DFT results

In<sub>16</sub>CrTi<sub>47</sub> (space group Cm)
functional: r²SCAN
shear modulus of elasticity: 40 GPa
Young modulus: 106 GPa

BeGeSb<sub>2</sub> (space group I-42d)
functional: r2SCAN+rVV10
shear modulus of elasticity: 42 GPa
Young modulus: 101 GPa

Mn<sub>7</sub>F<sub>16</sub> (space group R-3)
functional: r2SCAN+U
shear modulus of elasticity: 26 GPa
Young modulus: 69 GPa

Mg3Fe3(AsO4)4 (space group P21/c)
functional: r2SCAN+U
shear modulus of elasticity: 35 GPa
Young modulus: 89 GPa

antiperovskite GaCr<sub>3</sub>N
functional: GGA-PBEsol
shear modulus of elasticity: 127 GPa
Young modulus: 328 GPa

Bi<sub>3</sub>Pt<sub>2</sub>Sb (space group P2<sub>1</sub>)
functional: r²SCAN
shear modulus of elasticity: 40 GPa
Young modulus: 107 GPa

V<sub>2</sub>ZrSe<sub>4</sub> (space group C2/m)
functional: r²SCAN
shear modulus of elasticity: 42 GPa
Young modulus: 104 GPa

Mn<sub>3</sub>N (space group P6<sub>3</sub>22)
functional: r²SCAN
shear modulus of elasticity: 77 GPa
Young modulus: 181 GPa

MnNd<sub>2</sub>N<sub>3</sub> (space group Immm)
functional: r²SCAN
shear modulus of elasticity: 103 GPa
Young modulus: 254 GPa

BeP<sub>2</sub> (space group C2/c)
functional: r2SCAN+rVV10
shear modulus of elasticity: 78 GPa
Young modulus: 184 GPa

NbTiSbO<sub>6</sub> (space group P-1)
functional: r2SCAN+U
shear modulus of elasticity: 64 GPa
Young modulus: 161 GPa

alpha-Mn-type Re<sub>24</sub>Ti<sub>5</sub>
functional: r²SCAN
shear modulus of elasticity: 99 GPa
Young modulus: 271 GPa